formula  case  method  remark  result
LaRu<sub>2</sub> on Si(111)  -  r2SCAN with HSE06 band edges  this method failed its lab check  n-SBH 0.56 eV; p-SBH 0.56 eV
Sc<sub>5</sub>Sn<sub>3</sub> on GaSb(110)  -  r2SCAN with HSE06 band edges  this method failed its lab check  n-SBH 0.22 eV; p-SBH 0.32 eV
cubic PrHg(110)/rhombohedral RbTbSe<sub>2</sub>(10-14) contact  -  r2SCAN+rVV10 with HSE06 band edges  this method failed a lab check: a barrier's change between two metals on one substrate; 4f levels left out  n-SBH 0.27 eV; p-SBH 2.27 eV
tetragonal Zr<sub>2</sub>Ni(101)/tetragonal CuGaSe<sub>2</sub>(101) contact  -  r2SCAN+rVV10 with HSE06 band edges  this method failed a lab check: a barrier's change between two metals on one substrate  n-SBH 0.31 eV; p-SBH 1.05 eV
ZrAs on 4H-SiC(0001)  -  r2SCAN with HSE06 band edges  this method failed its lab check  n-SBH 1.36 eV; p-SBH 1.77 eV
LaTe on 4H-SiC(000-1)  -  r2SCAN with HSE06 band edges  this method failed its lab check  n-SBH 2.62 eV; p-SBH 0.52 eV
MgO on top of InGaSb<sub>2</sub>  -  r2SCAN with hybrid band edges  a learned potential made the glass; this method failed its lab check  electron tunneling barrier 2.427 eV; hole tunneling barrier 3.113 eV
Pt(311)/GaN(10-10) interface with C on the N site  2.02×10¹⁴ atoms/cm²  HSE06 hybrid DFT  this method puts another site lower; an idealized interface; the same calculation in r2SCAN failed its lab check on Si and Ge  Φ<sub>Bn</sub> 2.14 eV; valence-band Schottky barrier 1.05 eV
Al on H-terminated diamond(111)  -  r2SCAN with HSE06 band edges  this method failed its lab check  n-SBH 4.81 eV; p-SBH 0.49 eV
Sb(0001) on ZrO2(001) (tetragonal zirconia structure)  -  r2SCAN+rVV10 with HSE06 band edges  -  n-SBH 1.19 eV
tetragonal Pt<sub>2</sub>Si(100)/cubic RbCaF<sub>3</sub>(100) contact  -  r2SCAN+rVV10 with HSE06 band edges  this method failed a lab check: a barrier's change between two metals on one substrate  n-SBH 4.26 eV; p-SBH 4.46 eV
Cu(111)–HfO<sub>2</sub>(100) (polar orthorhombic hafnia structure) interface  -  r2SCAN+rVV10 with HSE06 band edges  -  n-SBH 1.88 eV
Pb(111) contact to monolayer SnS<sub>2</sub>  -  r2SCAN+rVV10 with HSE06 band edges  this method failed a lab check: a barrier's change between two contacts, against spectra  n-SBH 0.163 eV; p-SBH 2.30 eV
trigonal Ti<sub>6</sub>O(10-11)/orthorhombic TlF(100) contact  -  r2SCAN+rVV10 with HSE06 band edges  this method failed a lab check: a barrier's change between two metals on one substrate  n-SBH 0.96 eV; p-SBH 2.53 eV
cubic HfIr<sub>3</sub>(100)/tetragonal Ba<sub>3</sub>In<sub>2</sub>O<sub>6</sub>(001) contact  -  r2SCAN+rVV10 with HSE06 band edges  this method failed a lab check: a barrier's change between two metals on one substrate  n-SBH -0.43 eV; p-SBH 2.55 eV
TaIr on ZnSe(001)  -  r2SCAN with HSE06 band edges  this method failed its lab check  n-SBH 1.48 eV; p-SBH 0.81 eV